Computed values

| Compound | Symmetry | Functional | Result |
|---|---|---|---|
| Pt7ZnSi2 | I4/mmm | DFT (r2SCAN) | V/N 15.2 Å³/atom |
| Cs3K2CeF9 | P-3m1 | hybrid DFT (HSE06) | calculated lowest direct bandgap 3.60 eV; calculated band gap with SOC 3.52 eV |
| Sr2Au7Ga2 | C2/m | DFT (r2SCAN) | absorption cross section per particle volume (C_abs/V) for a small sphere immersed in water, 400 to 700 nm 28 μm²/μm³; absorption cross section per particle volume (C_abs/V) for a small sphere immersed in water, 700 to 1350 nm 4.2 μm²/μm³ |
| NaYbP2S6 | P-1 | DFT (r2SCAN) | DOS(EF) 0.53 per eV per atom |